Simulation summary

crystal	space group	system	theory	remark	result
clean Si-Co-Si trilayer-terminated CoSi₂(111) with adsorbed SiH₂I₂	-	coverage 0.91 per nm², reacted: split into SiH2 (on Co and Si) and 2 × I (on Co and Si), 2 I-Si bonds opened	vdW-DF2	not checked against measurements; other products may be lower	reactive adsorption energy from the gas (negative if exothermic) -1.00 eV
isolated Sb⁰–I⁰ atom pair	-	most stable electronic state found, E = 0 for the dissociated atoms	scalar-relativistic Hartree-Fock	not checked against measurements	interaction energy (0.35 Å apart) 9786.4 eV; interaction energy (0.4 Å apart) 6872.0 eV; interaction energy (0.45 Å apart) 4978.9 eV; interaction energy (0.5 Å apart) 3690.3 eV; interaction energy (0.6 Å apart) 2091.3 eV; interaction energy (0.7 Å apart) 1243.2 eV
isolated F⁰–Te⁰ atom pair	-	lowest state found, V(r)/(Z_1Z_2e²/4πε_0r)	scalar-relativistic r²SCAN	not checked against measurements	screening function (0.2 Å apart) 0.254; screening function (0.25 Å apart) 0.195; screening function (0.3 Å apart) 0.154; screening function (0.35 Å apart) 0.126; screening function (0.4 Å apart) 0.103; screening function (0.45 Å apart) 0.0841
the reaction TiCl4* + Si* → TiCl3* + SiCl* on Si-terminated C54-TiSi2(111)	-	-	RPBE//rev-vdW-DF2	the surface itself rearranges	activation barrier from the separately adsorbed reactants 0.55 eV
amorphous 1:2:1 indium-gallium-zinc oxide	-	O atom (bonded to 2 Ga and 2 Zn; 3.03 Å from the defect) at an O vacancy (charge 0; the missing O was bonded to 3 Ga; nearest metals Ga at 1.6 Å, Ga at 1.6 Å, Ga at 2.4 Å, Ga at 3.2 Å and Zn at 3.4 Å)	DFT (r2SCAN)	such values missed their lab check; a learned potential made the glass	quadrupole coupling C_Q of ¹⁷O 2.87 MHz; field-gradient asymmetry η 0.24
amorphous InGaZnO4 of low density (4.75 g/cm³)	-	O atom (bonded to 2 In and 2 Zn; 3.02 Å from the defect) at an O vacancy holding one H (charge +1; as H on metal; the missing O was bonded to 2 In, 1 Ga and 1 Zn; nearest metals Ga at 2.0 Å, In at 2.0 Å, In at 2.5 Å, Zn at 2.8 Å and Zn at 3.5 Å)	DFT (r2SCAN)	not checked against measurements; a learned potential made the glass; without the cell's charged background, about 0.2 eV higher per unit of positive charge; with the core hole its sign may differ	initial-state O 1s binding-energy shift (relative to its element's mean in the defect-free film) 0.53 eV; initial-state O 1s binding-energy shift (relative to the same atom without the defect) 0.35 eV
InP (F-43m) with Be on 3.12% of the In sites (6.1×10²⁰ cm⁻³)	-	periodic array of neutral dopants, at the undoped r2SCAN+rVV10 lattice, no spin-orbit coupling	HSE06 on r²SCAN geometries	this method missed its lab check	rise of the absorption edge 0.322 eV; optical effective mass of the holes 0.506 m_e; unscreened plasma energy 1.29 eV
hexagonal lanthanum oxide	-	Sn–vacancy complex (Sn_{La}–V_{La}), minimum-energy geometry along the jump path	DFT (r2SCAN)	a rival form or path lies close; depends on the cell's size; not checked against measurements	lowest principal value of the elastic dipole (positive if it expands the crystal) (charge -2, Fermi level at the valence band top) -5.5 eV; middle principal value of the elastic dipole (positive if it expands the crystal) (charge -2, Fermi level at the valence band top) -0.6 eV; highest principal value of the elastic dipole (positive if it expands the crystal) (charge -2, Fermi level at the valence band top) 5.0 eV
the transition state of the gas-phase protolysis Cu(Me-amd) + N2H4 → Cu(NH2NH) + HMe-amd	-	singlet path; HMe-amd: N,N'-dimethylacetamidine, Me-amd: N,N'-dimethylacetamidinate	ωB97X-D3(BJ)	-	magnitude of the imaginary frequency 1206 cm-1; total Hirshfeld charge on the first reactant's atoms 0.14 e
substitutional N at the Ru site 2.1 Å below the Al/Ru-terminated RuAl(110) surface	-	N shifts off the site during geometry optimization	BEEF-vdW on rescaled rev-vdW-DF2 geometries	the same calculation in rev-vdW-DF2 missed its lab check on pure metals	substitution energy (N taken from gaseous NH3 minus 3/2 H2, Ru returned to solid Ru) 2.58 eV; segregation energy (from the like site 4.2 Å deep, negative if this site is favored) -0.47 eV
gaseous MoCp	-	name: (cyclopentadienyl)molybdenum	B2GP-PLYP-D3(BJ)//ωB97X-D3(BJ)	-	electronic energy of the doublet relative to the sextet 0.15 eV; electronic energy of the quartet relative to the sextet 0.17 eV
Ge(NH₂) + F⁻ channel of DEA to gaseous GeF(NH₂)	-	-	PBE0-D3(BJ)//ωB97X-D3(BJ)	not checked against measurements	thermochemical threshold energy at 0 K 2.14 eV
amorphous In-Ga-Zn oxide (In:Ga:Zn = 3:1:2)	-	In atom (bonded to 5 O; to 6 O without the defect; 2.06 Å from the defect) at an O vacancy (charge +2; the missing O was bonded to 1 In, 2 Ga and 1 Zn; nearest metals Zn at 2.0 Å, In at 2.1 Å, Ga at 2.2 Å, Ga at 2.3 Å and In at 3.7 Å)	DFT (r2SCAN)	not checked against measurements; a learned potential made the glass; includes a lasting rearrangement of the glass; without the cell's charged background, about 0.2 eV higher per unit of positive charge; with the core hole its sign may differ	initial-state In 1s binding-energy shift (relative to its element's mean in the defect-free film) 0.21 eV; initial-state In 1s binding-energy shift (relative to the same atom without the defect) 0.00 eV
zinc-blende gallium phosphide	-	Co interstitial (Coᵢ)	r²SCAN with HSE06 band edges	a lower state may be missing; less sure for a partly filled d or f shell	transition level above valence band (+1/0) 1.39 eV; transition level below conduction band (+1/0) 0.87 eV; transition level above valence band (0/-1) 1.68 eV; transition level below conduction band (0/-1) 0.58 eV
loss of one I atom from adsorbed IrI₃ to the Ir(111) surface, leaving IrI₂* and I*	-	-	r²SCAN+rVV10//rev-vdW-DF2	this method puts whole depositions too far uphill	reaction energy (each species adsorbed separately) -0.17 eV
amorphous HfO₂ surface at a coverage of 6.7 OH per nm²	-	Mo atom (bonded to 2 O and 2 Cl, and to 2 O of the surface) of intact adsorbed MoO2Cl2, at a coverage of 0.84/nm²	r²SCAN on r²SCAN+rVV10 geometries	one small patch, and a learned potential made the glass; less sure, as electrons probably drifted into a level that the hole pulls down	Bader charge of Mo (with the core hole, counting its charge) 2.29 e; adsorbate's gain of Bader electrons with the core hole (which overstates the charge transfer) 0.44
Ti dopant at the fcc-Cu Σ17[001](410) STGB	-	1 solute atom per 0.79 nm²	DFT (r2SCAN)	not checked against measurements	free-surface segregation energy from a substitutional site in bulk Cu (negative if bound) (solute at its most stable site on either fracture surface) -0.29 eV
Si₄₄O₆₆ model of amorphous SiOₓ with x = 1.5	-	one H2 molecule, at the transition state in the bottleneck of one simulation cell, within a ring of 6 Si and 6 O, centered 2.23 Å from the nearest atom of the unperturbed glass, shortest contact H···O 2.46 Å	r²SCAN+rVV10	the glass is a bond-switching model	Bader charge of the molecule 0.01 e; bond length in the molecule 0.738 Å; largest displacement of an atom of the glass 0.25 Å; strain energy of the glass 0.07 eV
ceria (CeO₂)	-	Sn-on-Ce substitution (Sn_{Ce})	hybrid DFT (HSE06)	this charge state isn't settled	distance from the Sn atom to its nearest neighbour, O (charge 0) 2.02 Å; displacement of the Sn atom from the lattice site (charge 0) 0.01 Å
reaction Al(CH3CH(CH2)CH3)(EtCp)* → Al(CH3CH(CH2)CH3)* + (EtCp)* on Al/Ir-terminated IrAl(110)	-	-	RPBE//rev-vdW-DF2	-	activation barrier from the adsorbed reactant 0.12 eV
electron-induced heterolytic cleavage SiF₃Cl → SiF₃⁺ + Cl⁻ in the gas phase	-	-	r²SCAN-D4//ωB97X-D3(BJ)	not checked against measurements	thermochemical threshold energy at 0 K 10.60 eV
NiSrGe₂	Cmcm, no. 63	r2SCAN-optimized geometry with lattice parameters c < a < b	HSE06 + Boltzmann transport with a constant mean free path	the same calculation in r2SCAN missed its lab check; a component's sign depends on the scattering that is assumed; so anisotropic that a polycrystal's value can lie far from the mean	ordinary weak-field Hall coefficient at 295 K (negative if electron-like) (field along a) 3.19 ×10⁻¹⁰ m³/C; ordinary weak-field Hall coefficient at 295 K (negative if electron-like) (field along b) -0.351 ×10⁻¹⁰ m³/C; ordinary weak-field Hall coefficient at 295 K (negative if electron-like) (field along c) 0.673 ×10⁻¹⁰ m³/C; ordinary weak-field Hall coefficient at 295 K (negative if electron-like) (averaged over directions) 1.17 ×10⁻¹⁰ m³/C
amorphous In-Zn mixed oxide with a molar In-to-Zn ratio of 5:1	-	O atom (bonded to 2 In and 1 Zn; 3.30 Å from the defect) at an O vacancy (charge +2; the missing O was bonded to 4 In and 1 Zn; nearest metals Zn at 2.2 Å, In at 2.5 Å, In at 2.6 Å, In at 2.7 Å and In at 2.8 Å)	DFT (r2SCAN)	such values missed their lab check; a learned potential made the glass	quadrupole coupling C_Q of ¹⁷O 4.77 MHz; field-gradient asymmetry η 0.49
step in which adsorbed CH₂C(O)O and adsorbed O react to give adsorbed CHC(O)O and adsorbed OH on Ru(10-15)	-	-	optB88-vdW//rev-vdW-DF2	not checked against measurements	reaction energy (each species adsorbed separately) 0.45 eV
Al(CH₃)₃I* → Al(CH₃)₃* + I* on Al/Sc-terminated Al₃Sc(111)	-	-	optB88-vdW//rev-vdW-DF2	the same calculation in rev-vdW-DF2 missed its lab check; an adsorbate has partly split	activation barrier from the adsorbed reactant 0.10 eV
[SbCl₄(H₂O)]⁻(aq)	-	square pyramidal, singlet	B3LYP-D4/C-PCM with 12 explicit outer waters	-	mean bond length from Sb to Cl 2.604 Å; mean bond length from Sb to water 2.606 Å; number of hydrogen bonds donated to the outer waters 2; number of hydrogen bonds accepted from the outer waters 6
Sc/F co-substituted TiO₂ (α-PbO₂ type, 16 f.u., 1 Sc replacing Ti and 1 F replacing O)	-	most stable of the configurations tested, unstressed	DFT (PBEsol)	the same calculation in r2SCAN+rVV10 missed its lab check; these methods wrongly put other TiO2 phases below rutile; the α-PbO2-type cell's phonons weren't tested	energy relative to the rutile phase -17.2 meV per formula unit
β-Si3N4(0001) with 6.0 F and 6.0 NH per nm²	-	recoil ejection of SiF from the surface, SiF with 3 Si-N bonds to the surface given 21.86 eV of translational energy straight out along the normal, its Si starting 1.28 Å under the highest atom, single run in a 1.50 nm² cell at 0 K	r²SCAN molecular dynamics	-	magnetic moment within the SiF's atomic spheres (at 5.73 fs) 0.00 μB; magnetic moment within the SiF's atomic spheres (at 11.63 fs) 0.00 μB; magnetic moment within the SiF's atomic spheres (at 19.05 fs) 0.17 μB; magnetic moment within the SiF's atomic spheres (at 27.44 fs) 0.22 μB; magnetic moment within the SiF's atomic spheres (at 37.19 fs) 0.05 μB; magnetic moment within the SiF's atomic spheres (at 52.19 fs) 0.14 μB
bixbyite dysprosium oxide	-	Ta-on-Dy substitution (Ta_{Dy}), Wyckoff 24d, CN = 6 (O), d_avg = 2.28 Å	G0W0@r²SCAN + r²SCAN relaxation energies	spin-orbit coupling matters here, and is left out; less sure for a partly filled d or f shell; the host's gap may be too narrow; not converged with the cell's size; not checked against measurements	transition level above valence band (0/-1) 5.41 eV
bare cubic TaN(100), distorted	-	F atom (in C4F6; bonded to C, and to Ta of the surface; one of 2 alike) of reacted octafluorocyclobutane (split into C4F6 (on Ta) and 2 × F (on Ta)), coverage 0.65 per nm²	PBEsol ΔSCF on r²SCAN+rVV10 geometries	not checked against measurements; the thin slab distorts; the surface is metastable, as it has a lower form; the slab is probably too thin, so it may be 0.4 eV off; other products may be lower	core-level F 1s binding-energy shift (relative to F bonded to C in gaseous C4F8, after adding the adsorbate-free surface's work function) -2.97 eV
clean Mo(110)	-	reaction MoCl4* → MoCl3* + Cl* (further dissociation; following MoCl5 → MoCl4* + Cl*; the grafted Mo is bonded to four Mo of the surface), 1.12 nm² surface cell	rev-vdW-DF2//r²SCAN+rVV10	not checked against measurements	reaction energy (to the product, at the best site found) 0.22 eV
dissociative (e,2e) reaction of gas-phase NiBr₂ leading to neutral NiBr and the Br⁺ ion	-	-	PBE0-D3(BJ)//ωB97X-D3(BJ)	not checked against measurements	thermochemical threshold energy at 0 K 15.03 eV